First-principles data

* amorphous Al2O3 with 7.2 OH/nm², reaction C2H2N3* + H* → triazole at a full inhibitor layer of 1,2,4-triazole (bound by triazole + OH* → C2H2N3* + H2O; 2.7 per nm²), 1.11 nm² cell: transition-state theory on rev-vdW-DF2//r2SCAN+rVV10 (remark: r2SCAN+rVV10 missed its lab check on layers' densities and losses; one patch of a glass that a learned potential made; the slab has a lower form; with estimated vibrations) lg(k_forward/s⁻¹) at 250 °C -7.4
* clean (110) surface of molybdenum, reaction C4H10N* → C4H8 + NH2* at a full inhibitor layer of butylamine (bound by BuNH2 → C4H10N* + ½ H2; 5.9 per nm²), 1.54 nm² cell: transition-state theory on rev-vdW-DF2//r2SCAN+rVV10 (remark: r2SCAN+rVV10 missed its lab check on layers' densities and losses; a lower path may exist; with estimated vibrations) lg(k_forward/s⁻¹) at 250 °C -0.2
* clean (110) surface of tungsten, reaction C2H5O* → C2H4O + H* at a full inhibitor layer of ethanol (bound by EtOH → C2H5O* + ½ H2; 6.7 per nm²), 1.48 nm² cell: transition-state theory on rev-vdW-DF2//r2SCAN+rVV10 (remark: r2SCAN+rVV10 missed its lab check on layers' densities and losses; with estimated vibrations) lg(k_forward/s⁻¹) at 250 °C 7.0
* amorphous SiO2 with 4.1 OH/nm², reaction C2H5O* → C2H4 + OH* at a full inhibitor layer of ethanol (bound by EtOH + OH* → C2H5O* + H2O; 3.4 per nm²), 1.45 nm² cell: transition-state theory on optB88-vdW//r2SCAN+rVV10 (remark: r2SCAN+rVV10 missed its lab check on layers' densities and losses; one patch of a glass that a learned potential made; the slab has a lower form; with estimated vibrations) lg(k_forward/s⁻¹) at 250 °C -9.0
* non-crystalline Si3N4 with 4.3 surface NH2 and 4.3 surface NH per square nanometer, reaction C3H7Cl2Si* + H* → C3H8 + Cl2Si* at a full inhibitor layer of trichloro(propyl)silane (bound by Si(nPr)Cl3 + H* → SiC3H7Cl2* + HCl; 2.6 per nm²), 1.16 nm² cell: transition-state theory on ωB97M-V//r2SCAN+rVV10 (remark: r2SCAN+rVV10 missed its lab check on layers' densities and losses; its edge-sharing tetrahedra may be unusually reactive; one patch of a glass that a learned potential made; the slab has a lower form; with estimated vibrations) lg(k_forward/s⁻¹) at 250 °C -20.0
* clean (0001) surface of ruthenium, reaction CHO2* → CHO* + O* at a full inhibitor layer of HCOOH (bound by HCOOH → CHO2* + ½ H2; 7.6 per nm²), 1.57 nm² cell: transition-state theory on optB88-vdW//r2SCAN+rVV10 (remark: r2SCAN+rVV10 missed its lab check on layers' densities and losses; a higher saddle may lie on the way; with estimated vibrations) lg(k_forward/s⁻¹) at 250 °C -5.0